HSE06 run on tetragonal zinc orthotitanate, Se-on-O substitution (next to 1 Ti and 3 Zn), substitution level 1/16 finished: ΔE_sub = 3.74 eV
PBEsol run on Al2NP in No. 26, C-on-N substitution, substitution level 1/16 (remark: doubtful: the cell isn't fully relaxed) finished: ΔE_sub = 2.92 eV
MACE-MPA-0 (machine-learned potential) run on arsenopyrite-type iridium pernitride, Hf-on-Ir substitution, substitution level 1/16 (remark: doubtful) finished: ΔE_sub = -4.24 eV
r2SCAN run on Cu3PSe4 (copper selenophosphate) in No. 121, Sn-on-P substitution, substitution level 1/5 finished: ΔE_sub = -1.02 eV